First-principles data

We ran MS2 on a substitutional Sb impurity at the Ge site (Sb(Ge)) (next to 2 Si and 2 Sn) in SnSi3Ge4 (No. 38) (+2.4% equibiaxial strain parallel to (001), Sb doping level 25%) and found that its calculated largest gap near EF is 0.342 eV and its calculated E_LUMO − E_HOMO is 0.000 eV.
We ran PBE+D3(BJ) on Hf2PS2Cl (Pm) and found that its Voigt–Reuss–Hill shear modulus is 24.41 GPa and its Young's modulus E in the Hill approximation is 59.50 GPa.
When a (100) slab of CaYAgGe (No. 12) (film 5.5 angstroms in thickness) is calculated with MACE-MPA-0 (machine-learned potential), the E_surf is 0.57 J/m².
We ran GGA-PBEsol on a (100) slab of SrAgNiAs2 (No. 119) (film 6.4 angstroms in thickness) and found that its E_surf is 0.87 J/m².
When a substitutional Cu impurity at the Zn site (Cu(Zn)) (site 2 of 4) in Mg2Zn4S3Se3 (No. 156) (substituted fraction x = 1/12) is calculated with r²SCAN, the ΔE_sub is 2.06 eV.
When a neutral Zr vacancy in rutile-type ZrO2 (P42/mnm) (24-atom cell, O-rich) is calculated with GGA-PBEsol (remark: doubtful), the defect formation enthalpy ΔHf is 6.32 eV.
We ran WC on a substitutional Ta impurity at the Zr site (Ta(Zr)) in SiZrO4 (No. 119) (at a (001) biaxial strain of -3.6% (ordered structure's axes), site fraction 1/5) and found that its total spin magnetic moment of the cell is 0.999 Bohr magnetons and its max. atomic spin moment ms is 0.417 Bohr magnetons.
When the (100) surface of MgNi2AgGe2 (Pmn21) (8.1 Å film) is calculated with PET-OMat-S (machine-learned potential), the E_surf is 1.01 J/m².
We ran GGA-PBEsol on In substituting for Cd in CdGa2GeN4 (I-4) (under +1.5% of biaxial strain in the (001) plane, 1 in 4) and found that its ΔE_sub is 0.24 eV.
When NaLiBa5CaN2 (No. 38) is calculated with PET-OMAD-S (machine-learned potential), the volume per atom is 38.0 Å3/atom.
When Zn2CdS3 (Cmc21) is calculated with PET-OMat-S+D3(BJ) (machine-learned potential), the volume per atom is 21.2 Å3/atom.
We ran GGA-PBE on a neutral As vacancy in zinc-blende InAs (F-43m) (32-atom cell) (remark: doubtful) and found that its total spin magnetic moment of the cell is 0.349 Bohr magnetons and its max. atomic spin moment ms is 0.018 Bohr magnetons.
We ran GGA-PBEsol on a (110) slab of VNiSi (No. 216) (film 3.8 angstroms in thickness) and found that its work function is 4.55 eV.
When a (100) slab of Ni3IrGe2Si2 (No. 107) (film 6.9 angstroms in thickness) is calculated with r²SCAN (remark: doubtful: it includes the strain energy of another functional's geometry), the E_surf is 1.10 J/m².
When a 2D form of As2Sb2SeS5 is calculated with revPBE (remark: doubtful), the CBM depth below vacuum is 4.60 eV.
We ran GGA-PBEsol on the (010) surface of TiAl2 (Cmmm) (18.1 Å film) and found that its average nearest-neighbor distance is 2.712 Å, its separation of the film's two opposite outermost atomic planes is 16.29 Å and its closest atom–atom distance is 2.666 Å.